First-principles data

compound, case, theory, remark, initial-state ΔBE(O 1s) vs. the O mean in the defect-free film [eV], defect-induced initial-state shift in the O 1s binding energy of the same atom [eV]
InGaZnO4 with an amorphous structure, "O atom (bonded to 2 Ga and 1 Zn; 3.28 Å from the defect) at an O vacancy (charge 0; the missing O was bonded to 1 In and 2 Ga; nearest metals Ga at 1.6 Å, Ga at 1.8 Å, In at 2.3 Å, Zn at 2.9 Å and Zn at 3.0 Å)", DFT (r2SCAN), not checked against measurements; a learned potential made the glass; with the core hole its sign may differ, 0.37, 0.17